Simulation summary

When HfO<sub>2</sub>, tetragonal, S.G. P42/nmc, cation sites 3.12% Si and 3.12% Ce (unstressed, disorder represented by a single Hf<sub>30</sub>SiCeO<sub>64</sub> quasirandom cell) is calculated with DFT (LDA) (remark: not checked against measurements; the tetragonal cell is distorted, and is tetragonal only on average), the mean electronic dielectric constant is 5.19. When polar orthorhombic (Pca21) Hf0.75Zr0.25O2 with Al on 6.25% of the cation sites and compensating vacancies on 1.56% of the O sites (stress-free, one quasi-random Hf23Zr7Al2O63 cell) is calculated with DFT (PBEsol) (remark: not checked against measurements), the mean electronic dielectric constant is 5.11. When Hf<sub>0.5</sub>Zr<sub>0.5</sub>O<sub>2</sub>:(Y,Mo) in the polar Pca2₁ phase, on 12.5% and 6.25% of cation sites respectively (unstressed, disorder represented by a single Hf<sub>13</sub>Zr<sub>13</sub>Y<sub>4</sub>Mo<sub>2</sub>O<sub>64</sub> quasirandom cell) is calculated with hybrid DFT (HSE06) (remark: not checked against measurements), the mean electronic dielectric constant is 4.57. When monoclinic (P21/c) ZrO2 with Ba on 6.25% of the cation sites and Nb on 12.5% of the cation sites (stress-free, one quasi-random Zr26Nb4Ba2O64 cell) is calculated with DFT (LDA) (remark: not checked against measurements), the mean electronic dielectric constant is 5.51. When tetragonal (P42/nmc) HfO2 with Y on 12.5% of the cation sites and Mo on 6.25% of the cation sites (stress-free, one quasi-random Hf26Y4Mo2O64 cell) is calculated with DFT (LDA) (remark: not checked against measurements; the tetragonal cell is distorted, and is tetragonal only on average), the mean electronic dielectric constant is 5.30. When vacancy-compensated N-doped tetragonal HfO<sub>2</sub> (P42/nmc), with N on 3.12% of anion sites and vacancies on 1.56% of O sites (Hf<sub>32</sub>O<sub>61</sub>N<sub>2</sub> cell, energetically most favorable orientation of this phase when held to the polar phase's (001) plane at 0% equibiaxial strain) is calculated with DFT (LDA) (remark: not checked against measurements; the tetragonal cell is distorted, and is tetragonal only on average), the mean electronic dielectric constant is 5.24. When tetragonal ZrO<sub>2</sub> (P42/nmc) whose cation sites are 6.25% La and 6.25% Sc and whose O sites are 3.12% vacant for charge compensation (unstressed, disorder represented by a single Zr<sub>28</sub>La<sub>2</sub>Sc<sub>2</sub>O<sub>62</sub> quasirandom cell) is calculated with hybrid DFT (HSE06) (remark: not checked against measurements; the tetragonal cell is distorted, and is tetragonal only on average; the cell is held, and may deform if free), the mean electronic dielectric constant is 4.63. When zinc and tungsten co-doped Hf<sub>0.5</sub>Zr<sub>0.5</sub>O<sub>2</sub>, monoclinic P21/c polymorph, 6.25% and 6.25% of cation sites respectively (unstressed, disorder represented by a single Hf<sub>14</sub>Zr<sub>14</sub>Zn<sub>2</sub>W<sub>2</sub>O<sub>64</sub> quasirandom cell) is calculated with DFT (PBEsol) (remark: not checked against measurements), the mean electronic dielectric constant is 5.30. We ran DFT (r2SCAN) on Hf<sub>0.5</sub>Zr<sub>0.5</sub>O<sub>2</sub>, tetragonal, S.G. P42/nmc, cation sites 3.12% Ca and 6.25% Ta (unstressed, disorder represented by a single Zr<sub>15</sub>Hf<sub>14</sub>Ta<sub>2</sub>CaO<sub>64</sub> quasirandom cell) (remark: not checked against measurements; the tetragonal cell is distorted, and is tetragonal only on average) and found that its mean electronic dielectric constant is 4.92. When P42/nmc tetragonal HfO<sub>2</sub>, Na on 6.25% of cation sites, compensating O vacancies on 4.69% of O sites (unstressed, disorder represented by a single Hf<sub>30</sub>Na<sub>2</sub>O<sub>61</sub> quasirandom cell) is calculated with DFT (LDA) (remark: not checked against measurements; the tetragonal cell is distorted, and is tetragonal only on average), the mean electronic dielectric constant is 4.96. We ran hybrid DFT (HSE06) on Hf<sub>0.5</sub>Zr<sub>0.5</sub>O<sub>2</sub>:S in the polar Pca21 orthorhombic phase, 1.56% anion-site substitution (unstressed, disorder represented by a single Hf<sub>16</sub>Zr<sub>16</sub>O<sub>63</sub>S quasirandom cell) (remark: not checked against measurements) and found that its mean electronic dielectric constant is 4.64. We ran DFT (r2SCAN) on Hf<sub>0.5</sub>Zr<sub>0.5</sub>O<sub>2</sub>:(Sr,W) in the polar Pca2₁ phase, on 3.12% and 3.12% of cation sites respectively (unstressed, disorder represented by a single Hf<sub>15</sub>Zr<sub>15</sub>SrWO<sub>64</sub> quasirandom cell) (remark: not checked against measurements) and found that its mean electronic dielectric constant is 4.90.